Ba2NbWN5 in Cmc21, at 300 K / DFT (r2SCAN) / frequency below which heat is carried in 100 nm grains (50%) 73 cm-1 / frequency below which heat is carried in 100 nm grains (90%) 184 cm-1
cubic GeSi₆₄ in P4̄3m, no. 215, T/K = 300 / DFT (r2SCAN) / frequency below which heat is carried in 100 nm grains (50%) 155 cm-1 / frequency below which heat is carried in 100 nm grains (90%) 292 cm-1
TlScSe2 in R-3m, at 300 K / r2SCAN+rVV10 / frequency below which heat is carried in 100 nm grains (50%) 92 cm-1 / frequency below which heat is carried in 100 nm grains (90%) 236 cm-1
rhombohedral CdIn₄P₄S in R3m, no. 160, T/K = 300 / r2SCAN+rVV10 / frequency below which heat is carried in 100 nm grains (50%) 66 cm-1 / frequency below which heat is carried in 100 nm grains (90%) 122 cm-1
monoclinic KLa₂TaO₆ in C2/m, no. 12, T/K = 300 / DFT (r2SCAN) / frequency below which heat is carried in 100 nm grains (50%) 59 cm-1 / frequency below which heat is carried in 100 nm grains (90%) 209 cm-1
BaSrAgBi in F-43m, at 300 K / r2SCAN+rVV10 / frequency below which heat is carried in 100 nm grains (50%) 41 cm-1 / frequency below which heat is carried in 100 nm grains (90%) 90 cm-1
monoclinic Bi₂MgO₄ in C2/m, no. 12, T/K = 300 / DFT (r2SCAN) / frequency below which heat is carried in 100 nm grains (50%) 65 cm-1 / frequency below which heat is carried in 100 nm grains (90%) 269 cm-1
Na2PtF6 in P321, at 300 K / DFT (r2SCAN) / frequency below which heat is carried in 100 nm grains (50%) 27 cm-1 / frequency below which heat is carried in 100 nm grains (90%) 79 cm-1
chalcopyrite BeGeN₂, T/K = 300 / DFT (r2SCAN) / frequency below which heat is carried in 100 nm grains (50%) 156 cm-1 / frequency below which heat is carried in 100 nm grains (90%) 445 cm-1
tetragonal BaS₂ in I4/mcm, no. 140, T/K = 300 / r2SCAN+rVV10 / frequency below which heat is carried in 100 nm grains (50%) 61 cm-1 / frequency below which heat is carried in 100 nm grains (90%) 112 cm-1
β-ZrMo₂O₈, T/K = 600 / DFT (r2SCAN) / frequency below which heat is carried in 100 nm grains (50%) 106 cm-1 / frequency below which heat is carried in 100 nm grains (90%) 693 cm-1
monoclinic Ba₂SrCaS₄ in P2/m, no. 10, T/K = 300 / r2SCAN+rVV10 / frequency below which heat is carried in 100 nm grains (50%) 60 cm-1 / frequency below which heat is carried in 100 nm grains (90%) 134 cm-1
rhombohedral BiFe(BO₃)₂ in R3̄, no. 148, T/K = 300 / r2SCAN+U / frequency below which heat is carried in 100 nm grains (50%) 82 cm-1 / frequency below which heat is carried in 100 nm grains (90%) 265 cm-1
triclinic TiV₃O₈ in P1, no. 1, T/K = 300 / r2SCAN+U / frequency below which heat is carried in 100 nm grains (50%) 107 cm-1 / frequency below which heat is carried in 100 nm grains (90%) 313 cm-1
orthorhombic Ca₃InN₃ in Cmcm, no. 63, T/K = 600 / DFT (r2SCAN) / frequency below which heat is carried in 100 nm grains (50%) 73 cm-1 / frequency below which heat is carried in 100 nm grains (90%) 291 cm-1
orthorhombic ScNbCo₂Bi₂ in Pmn2₁, no. 31, T/K = 300 / DFT (r2SCAN) / frequency below which heat is carried in 100 nm grains (50%) 71 cm-1 / frequency below which heat is carried in 100 nm grains (90%) 111 cm-1
orthorhombic RuOCl₂ in Immm, no. 71, T/K = 300 / r2SCAN+rVV10 (remark: These force constants put the top of the spectrum at 860 cm⁻¹, where frozen waves give 912, so the fit is doubtful) / frequency below which heat is carried in 100 nm grains (50%) 118 cm-1 / frequency below which heat is carried in 100 nm grains (90%) 364 cm-1
monoclinic CrGeS₃ in P2₁/m, no. 11, T/K = 300 / r2SCAN+rVV10 / frequency below which heat is carried in 100 nm grains (50%) 84 cm-1 / frequency below which heat is carried in 100 nm grains (90%) 173 cm-1
monoclinic TlBaAsS₄ in P2₁/m, no. 11, T/K = 300 / r2SCAN+rVV10 / frequency below which heat is carried in 100 nm grains (50%) 23 cm-1 / frequency below which heat is carried in 100 nm grains (90%) 222 cm-1
monoclinic Cr₂VS₄ in Cm, no. 8, T/K = 300 / DFT (r2SCAN) / frequency below which heat is carried in 100 nm grains (50%) 97 cm-1 / frequency below which heat is carried in 100 nm grains (90%) 180 cm-1
monoclinic ZnMnTi(PO₄)₃ in Cc, no. 9, T/K = 300 / r2SCAN+U / frequency below which heat is carried in 100 nm grains (50%) 123 cm-1 / frequency below which heat is carried in 100 nm grains (90%) 435 cm-1
trigonal NiPtF₆ in P3̄1c, no. 163, T/K = 300 / r2SCAN+U / frequency below which heat is carried in 100 nm grains (50%) 70 cm-1 / frequency below which heat is carried in 100 nm grains (90%) 185 cm-1
rhombohedral MgPdF₆ in R3̄, no. 148, T/K = 300 / DFT (r2SCAN) / frequency below which heat is carried in 100 nm grains (50%) 77 cm-1 / frequency below which heat is carried in 100 nm grains (90%) 220 cm-1
AgGaSnS4 in I-4, at 600 K / r2SCAN+rVV10 / frequency below which heat is carried in 100 nm grains (50%) 35 cm-1 / frequency below which heat is carried in 100 nm grains (90%) 84 cm-1
tetragonal Sr₃CaMn₂O₅S₂ in I4̄m2, no. 119, T/K = 600 / DFT (r2SCAN) / frequency below which heat is carried in 100 nm grains (50%) 82 cm-1 / frequency below which heat is carried in 100 nm grains (90%) 306 cm-1
ZnBeTe2 in Pmn21, at 300 K / r2SCAN+rVV10 / frequency below which heat is carried in 100 nm grains (50%) 69 cm-1 / frequency below which heat is carried in 100 nm grains (90%) 115 cm-1
monoclinic Ge₂V₂O₇ in C2/c, no. 15, T/K = 600 / r2SCAN+U / frequency below which heat is carried in 100 nm grains (50%) 61 cm-1 / frequency below which heat is carried in 100 nm grains (90%) 281 cm-1
Mg6NiO8 in Fm-3m, at 300 K / r2SCAN+U / frequency below which heat is carried in 100 nm grains (50%) 167 cm-1 / frequency below which heat is carried in 100 nm grains (90%) 418 cm-1
TaPtAl in F-43m, at 600 K / DFT (r2SCAN) / frequency below which heat is carried in 100 nm grains (50%) 91 cm-1 / frequency below which heat is carried in 100 nm grains (90%) 137 cm-1
rhombohedral BiFeIn₂O₆ in R3, no. 146, T/K = 600 / r2SCAN+U / frequency below which heat is carried in 100 nm grains (50%) 53 cm-1 / frequency below which heat is carried in 100 nm grains (90%) 197 cm-1
Tm3Au3Sb4 in I-43d, at 300 K / DFT (r2SCAN) / frequency below which heat is carried in 100 nm grains (50%) 31 cm-1 / frequency below which heat is carried in 100 nm grains (90%) 89 cm-1
RuPSe in P21/c, at 600 K / DFT (r2SCAN) / frequency below which heat is carried in 100 nm grains (50%) 111 cm-1 / frequency below which heat is carried in 100 nm grains (90%) 194 cm-1